DFT results

compound  space group  system  theory  average DOS within approximately ±0.2 eV of the Fermi level [states/eV per atom]
(11-20) hexagonal CuAuZr surface  P-6m2, #187  8.9 Å thick layer  HISS  0.651